tungsten carbide [P-6m2], iridium substituting for carbon (Ir(C)) by r²SCAN (remark: not checked against measurements) → solution energy of Ir relative to bulk Ir and diamond 8.09 eV
fluorinated monoclinic ZrO2(001), with 7.5 bridging F per nm², C atom (in C3H9Si; bonded to 3 H and Si; C-Si 1.86 Å; one of 2 alike) of reacted SiMe3Cl (split into C3H9Si (on O) and Cl (on Zr)), coverage 0.93 per nm² by PBEsol ΔSCF on r2SCAN+rVV10 geometries (remark: not checked against measurements; other products may be lower) → C 1s core-level shift with respect to C bound to 3 H and Si in gaseous trimethylchlorosilane -0.99 eV
hydroxylated wurtzite ZnO(0001), with 5.6 bridging OH per nm², surface Zn atom (bonded to 4 O; 1.3 Å below the adsorbate-free surface's top heavy atom; one of 4 alike) beside reacted GaEt3 (split into C4H10Ga (on O) and C2H5 (on Zn)), coverage 0.92 per nm² by HSE06 ΔSCF on r2SCAN+rVV10 geometries (remark: its lab check passed, but had no case like this; the slab has an unscreened polarization field; the slab's own field lowers the top's lines by roughly 0.2 eV against the substrate's; other products may be lower) → Zn 2p3/2 binding energy shift relative to the substrate peak 0.48 eV
β-Si3N4(0001) with surface densities of 6.0 nm⁻² for NH2 and 6.0 nm⁻² for NH, band of the twist of NH2 bonded to Hf and Si (mixed with the rock of NH2 bonded to Hf and Si; Si-N stretch of NH2 bonded to Si; the 2nd highest in wavenumber of 3 such; one mode per cell) at the reacting site after the step N-H* + HfBr4 → N-HfBr3* + HBr, 1.5 nm² per periodic cell by rev-vdW-DF2 (remark: such values missed their lab check in r2SCAN+rVV10; the product may have lower forms) → harmonic vibrational frequency 847 1/cm
Sb solute atom at the [0001]-tilt Σ7 (21-30) symmetric GB in hexagonal close-packed Ru, Ru substitutional site, 0.6 Å off the boundary plane, 1 solute/0.61 nm² by r²SCAN (remark: this method missed its lab check) → E_seg vs. substitutional solute in bulk Ru (E_seg < 0: segregation favored) -0.77 eV
reaction Ir(EtCp)(CO)2* → Ir(EtCp)(CO)* + CO* on Ir(111) precovered with 1.9 (EtCp) per nm², slab cell with a surface area of 1.61 nm² by harmonic transition-state theory on r2SCAN+rVV10//rev-vdW-DF2 (remark: the same calculation in rev-vdW-DF2 missed its lab check on clean surfaces' barriers; may be too fast, as any rise to the separated fragments isn't counted) → log10 of the reactive sticking probability at 300 °C, assuming no blocking by the layer 0.0
vitreous Si2N2O, reaction Si-O + H2S → Si-SH + H-O of one molecule with one Si-O bond, at one 1.63 Å bond picked for a low transition state and for a low product, with the attacked Si bonded to 3 O and 1 N, and the leaving O to 2 Si at an angle of 120° to the bond, with the molecule beside it, before it reacts by r2SCAN+rVV10 (remark: a learned potential made the glass) → d(Si–O) between the attacked and leaving atoms 1.67 Å, internuclear distance r between the attacked silicon and the sulfur of the attacking molecule 2.53 Å, interatomic distance between the reacting molecule's S and the migrating H 1.34 Å, interatomic distance between the departing O and the migrating H 2.45 Å
gas-phase dissociative ionization e⁻ + SiCl3(hfac) → SiCl2(hfac)⁺ + Cl + 2 e⁻, hfac: hexafluoroacetylacetonato by ωB97M-V//ωB97X-D3(BJ) (remark: not checked against measurements) → thermochemical threshold at 0 K 10.13 eV
pristine (110) facet of rutile-type TiO2, surface O atom (bonded to H and 2 Ti; level with the adsorbate-free surface's top heavy atom) beside reacted HCOOH (split into CHO2 (on Ti) and H (on O)), adsorbed at a surface density of 0.87 × 10¹⁴ per cm² by r2SCAN+rVV10 (remark: other products may be lower) → bond distance R(O–H) 0.96 Å, minimum bond distance r_min(O–Ti) 2.01 Å, maximum bond distance r_max(O–Ti) 2.03 Å
bixbyite yttrium oxide, yttrium-vacancy-assisted migration of yttrium-site zirconium, path: the lowest for long-range travel, charge -2 by r²SCAN (remark: a rival form or path lies close; not checked against measurements) → lowest eigenvalue of the saddle-point elastic dipole tensor relative to the orientation-averaged ground state (positive for lattice expansion) -5.5 eV, middle eigenvalue of ΔP = P_saddle − ⟨P_ground state⟩, with ⟨ ⟩ the average over orientations (positive for lattice expansion) 5.3 eV, highest principal value of the activation elastic dipole tensor (saddle point minus orientation-averaged ground state, positive for expansion) 15.5 eV
wurtzite aluminum nitride, yttrium substituting for aluminum paired with the aluminum vacancy (Y(Al)–V(Al)), charge -3, atom: Y with 5 N at 2.08 to 2.48 Å, part of the defect by r2SCAN ΔSCF (remark: such values missed their lab check, which had only other elements) → Y 3d BE shift referenced to the yttrium-on-aluminum defect with charge 0 -1.54 eV, initial-state contribution to the Y 3d core-level shift relative to substitutional Y on the Al site in charge state 0 -1.52 eV, core-hole screening contribution to the Y 3d binding-energy shift with respect to substitutional Y_Al with charge 0 -0.02 eV
orthorhombic lead zirconate, boron substituting for zirconium (B(Zr)) by HSE06 (remark: the host's gap is unsure; not checked against measurements) → (+/-) charge transition level above the VBM 0.68 eV, (+/-) charge transition level below the CBM 3.25 eV
adsorbed Si2H6 → adsorbed SiH3SiH2 + adsorbed H on Co/Si-terminated CoSi(100) bearing 3.2 Me-amd ligands per nm², 1.56 nm² cell, Me-amd: N,N'-dimethylacetamidinate by r2SCAN+rVV10//rev-vdW-DF2 (remark: the same calculation in rev-vdW-DF2 missed its lab check on clean surfaces' barriers; the layer rearranges into a lower form than its reference; the layer has a lower arrangement that the search missed; the slab's lower magnetic state isn't used) → activation barrier for the back reaction starting from separately adsorbed products 0.14 eV
a-HfO2 functionalized with OH at 6.7 groups/nm², Si atom (bonded to 3 H and N) of intact adsorbed SiH3(NMe2), adsorbed at a surface density of 0.84 × 10¹⁴ per cm² by r2SCAN on r2SCAN+rVV10 geometries (remark: one small patch, and a learned potential made the glass) → ground-state Bader charge of Si 2.72 e, final-state partial charge on Si from Bader analysis, including the charge of the core hole 1.95 e, number of electrons gained by the adsorbate on core-hole formation from Bader analysis, which overestimates the charge transfer 0.14
Ge(100)-(2×1), with one H on each dimer atom, Cl atom (in Cl2MoO2; bonded to Mo; one of 2 alike) of reacted MoO2Cl2 (inserted into a surface Ge-Ge bond), coverage 0.78 per nm² by HSE06 ΔSCF on r2SCAN+rVV10 geometries (remark: not checked against measurements; other products may be lower; less sure, as electrons probably drifted into a level that the hole pulls down) → Cl 2p3/2 XPS chemical shift referenced to the Cl atom bonded to Mo in the free MoO2Cl2 molecule -3.75 eV
bare Cu(111) slab, C atom (bonded to H and 2 C; one of 2 alike) of intact adsorbed InCp, adsorbed at a surface density of 1.14 × 10¹⁴ per cm² by r2SCAN ΔSCF on r2SCAN+rVV10 geometries (remark: its lab check passed, but had no case like this) → C 1s BE (vs. EF, one-point calibration to experiment) 284.34 eV
monoclinic gallium oxide, magnesium substituting for gallium paired with a gallium interstitial (Mg(Ga)–Ga(i)), lowest formation energy configuration for each q by HSE06 (remark: not checked against measurements) → relaxation volume in charge state 0 23.7 Å3, dE_f/dε for biaxial strain in the (001) plane, tension positive, q = 0 -135 meV/%, strain derivative of the defect formation energy under uniaxial tension along [100], charge state 0 -94 meV/%
4H-silicon carbide, carbon-on-silicon antisite paired with magnesium substituting for silicon (C(Si)–Mg(Si)), 4H polytype, charge +1, Cs symmetry, local vibrational mode: the 4th highest of 4, mostly of atoms other than the defect's C, in a phonon gap by r²SCAN (remark: the ground state's spin is unsure) → squared amplitude of the mode's normalized mass-weighted eigenvector on one C atom 1.43 Å from the defect's C 0.28, squared amplitude of the normalized mass-weighted eigenvector on a nearby C atom (larger value of 2 such atoms) 0.21, fractional contribution to the mode's kinetic energy from one C neighbor 1.56 Å from the defect C (top contributor of 2 such neighbors) 0.07, E_kin(atom)/E_kin(mode) for C at 1.56 Å from the defect C (smaller ratio of 2 such atoms) 0.04, kinetic energy fraction of the mode localized on a Mg atom near the defect 0.03, squared amplitude of the normalized mass-weighted eigenvector on a nearby C atom (smaller value of 2 such atoms) 0.03
hydroxyl-terminated α-Al2O3(0001) (15.3 μ-OH/nm²), band of the antisymmetric deformation of CH3 bonded to Si (mixed with the antisymmetric deformation of CH3 bonded to N; 4 modes per cell) at the reacting site before the step O-H* + O-SiMe2(NMe2)* → (O)2SiMe2* + HNMe2 (earlier: SiMe2(NMe2)2 binds at O-H and loses NMe2 as HNMe2), 1.4 nm² per periodic cell by r2SCAN+rVV10 (remark: such values missed their lab check in r2SCAN+rVV10) → min. harmonic freq. in the band 1444 1/cm, harmonic vibrational frequency of the band's highest mode 1476 1/cm
indium zinc oxide (amorphous, 5 In per 1 Zn), O atom (neighbours In at 2.03 Å (which has 5 O), In at 2.08 Å (4 O), In at 2.16 Å (6 O); 3.38 Å from the defect) at an O vacancy holding one H (charge 0; as H on metal; the missing O was bonded to 3 In; nearest metals In at 2.1 Å, In at 2.1 Å, In at 2.2 Å, In at 3.1 Å and Zn at 3.5 Å) by LAK on r2SCAN geometries (remark: not checked against measurements; a learned potential made the glass; the structure isn't a minimum in HSE06; it may ionize in a larger cell; this form is never the stable one in HSE06) → isotropic hyperfine interaction constant of the ¹⁷O nucleus -61.5 MHz, principal ¹⁷O hyperfine coupling constant of smallest magnitude -42.3 MHz, principal ¹⁷O hyperfine coupling constant of intermediate magnitude -43.0 MHz, largest-magnitude principal value of the ¹⁷O hyperfine tensor -99.1 MHz
α-cristobalite SiO2(101) with 4.9 single silanols per nm², C atom (in C5HCuF6O2; bonded to H and 2 C) of the adsorbed product of the step O-H* + Cu(hfac)2 → O-Cu(hfac)* + Hhfac, coverage 0.61 per nm² by r2SCAN ΔSCF on r2SCAN+rVV10 geometries (remark: not checked against measurements; the product may have lower forms) → ΔEB(C 1s) relative to C bound to 4 H in CH4(g) 0.30 eV, initial-state C 1s chemical shift referenced to C bonded to 4 H atoms in the free CH4 molecule 2.39 eV, C 1s core-level shift minus its initial-state part, relative to C bonded to 4 H in gas-phase CH4 -2.09 eV
H atom transfer from adsorbed AlH3 to the Al-terminated NiAl(100) surface, leaving AlH2* by harmonic transition-state theory on RPBE//rev-vdW-DF2 → log₁₀ of the forward rate constant kf (s⁻¹) at 200 °C 9.7, log₁₀ of the forward rate constant kf (s⁻¹) at 300 °C 10.4, log₁₀ of the forward rate constant kf (s⁻¹) at 400 °C 10.9, lg(k_rev/s⁻¹) at 300 °C, site-normalised, unit coverages 7.8, log10 of the fraction of gas-phase collisions with the surface that lead to reaction at 300 °C 0.0
HZO [Pc], lanthanum substituting for hafnium paired with scandium substituting for hafnium (La(Hf)–Sc(Hf)), polar orthorhombic phase, Hf and Zr in alternate (001) planes, charge -1, spin 1/2, about C1 symmetry, nucleus: Sc with 7 O at 2.06 to 2.31 Å, part of the defect, 2.1 Å from the atom with the most spin by PBEsol on HSE06 geometries (remark: not checked against measurements; this charge is never the stable one) → e²qQ/h of ⁴⁵Sc 22.0 MHz
a shorted capacitor of polar (Pca21) Hf0.5Zr0.5O2 (001) between O-ended IrO2(100) electrodes, 8 cation planes thick, ordered alloy, rutile IrO2 strained to fit the film, abrupt single-domain model, polarization counted from cubic fluorite, with 1/2 O added and 1/2 H added for each outermost cation at its top interface, polarized toward the top interface, planes counted from the interface that the polarization points away from by r2SCAN+rVV10 (remark: not checked against measurements) → mean cation Bader charge q_Bader in cation plane 1 2.66 e, mean cation Bader charge q_Bader in cation plane 2 2.67 e, mean cation Bader charge q_Bader in cation plane 3 2.67 e, mean cation Bader charge q_Bader in cation plane 4 2.67 e, mean cation Bader charge q_Bader in cation plane 5 2.67 e, mean cation Bader charge q_Bader in cation plane 6 2.67 e
missing O atom near the interface of amorphous La2O3 with amorphous HfO2, d = 5.4 Å from interface 1 into a-HfO2, local coordination 3 × Hf by HSE06 (remark: one site in one model; a metastable level; not converged with the cell's size; this method missed its lab check) → +1/0 CTL referenced to the VBM of amorphous La2O3 3.57 eV, E_CBM(a-La2O3) − ε(+1/0) 1.15 eV, +1/0 CTL referenced to the VBM of amorphous HfO2 4.25 eV, E_CBM(a-HfO2) − ε(+1/0) 1.31 eV
bulk SiGe (F-43m) in which 1.56% of the germanium sites are occupied by oxygen (impurity density 3.7×10²⁰ cm⁻³), ordered alloy, periodic array of neutral dopants, at the undoped r2SCAN lattice, site symmetry mm2, no spin-orbit coupling by r²SCAN (remark: not checked against measurements) → energy of the L-point electron valley measured from the conduction-band edge, without doping 0.421 eV, doping shift ΔEL − ΔEc of the CB valley at L relative to the band edge 0.023 eV
vitreous LaAlO3, reaction La-O + H2 → La-H + H-O of one molecule with one La-O bond, breaking one 2.22 Å bond picked to give a low-energy product, where the target La has 6 bonds to O and the outgoing O has 3 to La, the breaking one meeting the others at 118° and 127° by transition-state theory on r2SCAN+rVV10 (remark: not checked against measurements; a learned potential made the glass; may be several orders of magnitude too high; the search is unsure in glasses with a metal; the attacked bond doesn't fully break; no tunnelling or back reaction) → log10(k/s⁻¹) at 25 °C, with the molecule already next to the bond 5.6, log₁₀ of the pseudo-first-order rate constant per bond in s⁻¹, in equilibrium with gas at 1 bar and 25 °C -3.1
adsorbate-free GaP(001)-2×4 with mixed dimers, reaction PH2C(CH3)3(g) → PHC(CH3)3* + H* (dissociative adsorption; PHC(CH3)3 goes to the Ga atom and H to the P atom) at the two atoms of one dimer (bare Ga and bare P), A_cell = 2.36 nm² by r2SCAN+rVV10 (remark: its k-points omit Γ, so the gap may be too wide) → highest occupied level of the slab relative to the vacuum level before the reaction -4.89 eV, lowest unoccupied energy level of the starting slab with respect to vacuum -3.41 eV
NbSi2 [P6222] by r²SCAN → formation energy from the elements -0.53 eV per atom [experiment: formation enthalpy -138 kJ/mol (298 K)]
chlorine transfer to the surface (Al(CH3)2Cl* → Al(CH3)2* + Cl*) on Al-terminated RuAl(100) with an initial Al adatom density of 14.9 nm⁻², slab cell with a surface area of 1.07 nm² by harmonic transition-state theory on r2SCAN+rVV10//rev-vdW-DF2 (remark: the same calculation in rev-vdW-DF2 missed its lab check on clean surfaces' barriers; the layer is metastable; may be too fast, as any rise to the separated fragments isn't counted) → log₁₀ of the forward rate constant kf (s⁻¹) at 200 °C 9.4, log₁₀ of the forward rate constant kf (s⁻¹) at 300 °C 10.2, log₁₀ of the forward rate constant kf (s⁻¹) at 400 °C 10.7, log10 of the fraction of gas-phase collisions with the surface that lead to reaction at 300 °C 0.0
second transition structure in the aqueous cleavage of the silicon-silicon bond of SiH2(SiH3)-SiH3 (a cluster model of silicon) by HF2⁻, 2 further explicit waters, etchant at 1 mol/L, associative path; at this point: Si-Si breaks by B3LYP-D4/C-PCM → d(Si–Si) for the bond to the leaving group 2.652 Å, magnitude of the imaginary vibrational frequency 109 1/cm
initial TS of Si–Ge bond oxidation in Si(OH)3–Ge(SiH3)3 (SiGe cluster model) by H2O2 in aqueous solution, 3 further explicit waters, etchant at 1 mol/L, multistep oxidation; at this point: Si-O forms and H transfer by B3LYP-D4/C-PCM → r(Si–Ge_leaving) 2.414 Å, magnitude of the imaginary vibrational frequency 507 1/cm, forming Si–O bond distance 2.010 Å, entering group–reaction centre–leaving group angle 83 degrees